Simulation summary

CdScAu intermetallic [P-62m, No. 189] by r²SCAN+SOC -> enthalpy of formation -0.64 eV/atom
tin platinum sulfide (Sn<sub>3</sub>Pt<sub>2</sub>S<sub>10</sub>) [P-3m1, No. 164] by r2SCAN (remark: doubtful: it includes the strain energy of another functional's geometry) -> enthalpy of formation -0.47 eV/atom
SbOCl [P4/nmm, No. 129] by HSE06 (remark: doubtful: it includes the strain energy of another functional's geometry) -> enthalpy of formation -1.09 eV/atom; vs experiment: SbOCl (P21/c): formation enthalpy -91 kcal/mol, or -1.32 eV/atom (298 K)
V<sub>5</sub>Pd intermetallic [P4/mmm, No. 123] by r2SCAN -> enthalpy of formation -0.10 eV/atom
In2SnGeTe4 [P1] by PBEsol -> enthalpy of formation -0.22 eV/atom
Al<sub>2</sub>Ga<sub>2</sub>NP<sub>3</sub> [Cm, No. 8] by WC (remark: doubtful: it includes the strain energy of another functional's geometry) -> enthalpy of formation -0.50 eV/atom
zirconium carbide (ZrC<sub>12</sub>) [Fm-3m, No. 225] by TM -> enthalpy of formation 2.10 eV/atom
platinum carbide (Pt<sub>3</sub>C) [P6<sub>3</sub>22, No. 182] by vdW-DF2 -> enthalpy of formation 0.41 eV/atom
In2Ga2N3As [R3m] by PET-OMAD-S (machine-learned potential) -> enthalpy of formation -0.11 eV/atom
BaAu2Si [P63/mmc] by LDA (remark: doubtful: it includes the strain energy of another functional's geometry) -> enthalpy of formation -0.47 eV/atom
BaSrAs2O6 [Cm] by LDA (remark: doubtful: it includes the strain energy of another functional's geometry) -> enthalpy of formation -2.31 eV/atom
lithium magnesium cadmium antimonide (Li<sub>2</sub>MgCdSb<sub>2</sub>) [P-4m2, No. 115] by LDA -> enthalpy of formation -0.47 eV/atom
hafnium niobium oxide (Hf<sub>3</sub>Nb<sub>2</sub>O<sub>10</sub>) [R-3m, No. 166] by OFR2 (remark: doubtful: it includes the strain energy of another functional's geometry) -> enthalpy of formation -3.14 eV/atom
LaPdPtGe2 [I-4m2] by r2SCAN -> enthalpy of formation -0.92 eV/atom
cadmium magnesium titanium selenide (CdMgTiSe<sub>4</sub>) [I-4, No. 82] by SG4 -> enthalpy of formation -0.79 eV/atom
Hf2TiN [Cmmm] by PBEsol -> enthalpy of formation -0.89 eV/atom